{"formula": "hawleyite (cadmium sulfide)", "case": "Ti at an interstitial site (Ti_i)", "xc": "DFT (r2SCAN)", "Bader charge of the Ti atom (defect charge +4) [e]": 1.80, "Bader charge of the Ti atom (defect charge +3) [e]": 1.62, "Bader charge of the Ti atom (defect charge +2) [e]": 1.35}